Calculated properties

Ti₃VC₂P₂ (space group P-6m2), P-6m2 ordered phase, 20% dissimilar pairs by PET-OMat-S (machine-learned potential) -> S-wave velocity of the polycrystalline material 5.213 km s⁻¹, elastic-constant Debye temperature T_D 745.9 K
C5H8Cl8V2O5 (space group P21/c) by r2SCAN+D3(BJ) -> theoretical bandgap energy 1.2 eV
Zr₂Mo₂CrC₅ (space group R3m), uniaxial strain ε = -2% along [0001] by DFT (r2SCAN) -> degree of spin polarisation around E_F -1.20 %, largest atomic spin magnetic moment 2.162 Bohr magnetons, E_strain 5.622 meV/atom, stress along the uniaxial loading direction (positive for tension) -8.225 GPa
BaScB₂O₆ (space group R-3), uniaxial strain ε = -2% along [1-100] by SevenNet-0 (machine-learned potential) -> volume per atom 14 Å³ per atom
PtRhNiAl3 (space group Pmmm) by PET-OMAD-S (machine-learned potential) -> total energy with respect to the I4/mmm-ordered phase 2.583 meV/atom
In₂Te₃ (space group I4₁md) by DFT (LDA) (remark: doubtful) -> electron band mass 0.37 m0; vs lab value: In2Te3 (α, cubic, F-43m): electron mass 0.7 m_e
Hf₂InP (space group P6₃/mmc), under biaxial strain of +1.5% in the (0001) plane, other dimensions fixed by DFT-PBEsol -> D(E) averaged from about 0.2 eV below to about 0.2 eV above E_F 0.308 states/eV per atom, E_strain 6.615 meV/atom, direction-averaged in-plane stress σ_ip (positive for tension) 3.573 GPa
Cr₃PtAu₄ (space group P2/m) by hybrid DFT (HSE06) (remark: doubtful: it includes the strain energy of another functional's geometry) -> ΔH_f -0.1 eV/atom
Cu₂Fe₅Pd (space group Imm2) by DFT-PBEsol -> ΔH_f 0.2 eV/atom
Ni₃AgIn₄ (space group P4/mmm), P4/mmm ordered phase, 33% dissimilar pairs by DFT (r2SCAN) -> D(E) averaged from about 0.4 eV below to about 0.4 eV above E_F 0.403 states/eV per atom, total energy with respect to the Im-3m-ordered phase -31.09 meV/atom
TaS₂ (space group Fmm2), starting space group Fmm2 by rVV10 -> ΔH_f -1.1 eV/atom; vs lab value: TaS2 (phase not stated): formation enthalpy -84.6 kcal/mol (298 K)
In4Pd6SnPb (space group C2/m), +0.5% biaxial strain in the (100) plane by DFT (r2SCAN) -> lattice parameter along the a axis 13.98 angstrom, b lattice parameter 4.670 angstrom, c 8.218 angstrom, ρ 10.80 g cm⁻³, average distance from each atom to its closest neighbor 2.793 angstrom, minimum first-shell distance around Pd 2.730 angstrom
SrSnZr2O6 (space group R3) by DFT-PBEsol -> orientationally averaged effective hole mass (harmonic average) 1.473 m0
GaBr₂ (space group C2/m) by GW (G0W0@r2SCAN) -> theoretical bandgap energy 4.4 eV
SbSe2 (space group Pa-3) by PBEsol+D3(BJ) -> theoretical bandgap energy 0.0 eV
In₃GaP₄ (space group Amm2), (001)-plane biaxial strain: +0.75% by DFT (r2SCAN) (remark: without LO-TO splitting) -> highest-frequency Γ mode without LO–TO splitting 343 cm⁻¹
SrCaF4 (space group P4/mmm), -3% biaxial strain in the (001) plane by DFT (r2SCAN) -> electron band mass 0.63 m0
MnNi₅Ga₂ (space group I4/mmm) by MACE-MPA-0 (machine-learned potential) (remark: not the ground state) -> elastic stiffness constant C11 294.9 GPa, elastic stiffness constant C12 41.35 GPa, elastic stiffness constant C13 153.5 GPa, elastic stiffness constant C33 199.5 GPa, elastic stiffness constant C44 106.5 GPa
WNi₅PtCu₅ (space group Cm), P = 2.5 GPa by DFT-PBEsol -> D(E) averaged from about 0.4 eV below to about 0.4 eV above E_F 0.607 states/eV per atom
PbNiC2O6 (space group R-3m) by SevenNet-l3i5 (machine-learned potential) (remark: without LO-TO splitting) -> highest-frequency Γ mode without LO–TO splitting 1356 cm⁻¹
Sr₂Pd₃ZnGe₄ (space group P-4m2) by SevenNet-l3i5 (machine-learned potential) -> ΔH_f -0.6 eV/atom
InGaMgO4 (space group R3m), -1.6% biaxial strain in the (0001) plane by revTPSS -> E_strain 5.379 meV/atom, direction-averaged in-plane stress σ_ip (positive for tension) -4.604 GPa
CsY₂Br₇ (space group Cmmm) by SevenNet-l3i5 (machine-learned potential) (remark: without LO-TO splitting) -> highest-frequency Γ mode without LO–TO splitting 166 cm⁻¹
In₅AlP₆ (space group Pm) by hybrid DFT (HSE06) -> ΔH_f -0.4 eV/atom
Ni2PtAl3 (space group P3m1), +1% biaxial strain in the (10-10) plane by EAM (force field) -> volume per atom 14 Å³ per atom
KBaP (space group F-43m) by hybrid DFT (HSE06) -> compression modulus 26 GPa
Ru₄IrCoSi₂ (space group P-4m2) by DFT (LDA) -> theoretical bandgap energy 0.0 eV
V₃PbC (space group Cmcm), P = 4 GPa by DFT-PBEsol -> volume per atom 14 Å³ per atom
Ga2SbP2As (space group Pmm2) by PET-MAD-S 1.6 (machine-learned potential) -> volume per atom 24 Å³ per atom
anti-Ruddlesden–Popper Ca₄Bi₂O, sheared by +1.2% between the [001] and [100] axes by hybrid DFT (HSE06) -> theoretical smallest direct gap 1.812 eV, orientationally averaged effective hole mass (harmonic average) 0.213 m0, E_strain 0.328 meV/atom, stress in shear 0.328 GPa
LaHfSbO₆ (space group P312), under biaxial strain of +1% in the (11-20) plane, other dimensions fixed by DFT-PBEsol -> photon energy at which the absorption coefficient reaches 10 μm⁻¹ 4.152 eV, reflectivity R(λ = 589 nm) 13.23 %, real refractive index (589 nm) 2.143, absorption index k at 589 nm 0.000, real refractive index (193 nm) 2.692, absorption index k at 193 nm 0.765
MgZn3S2TeSe (space group Pm) by DFT-PBEsol -> theoretical smallest direct gap 1.092 eV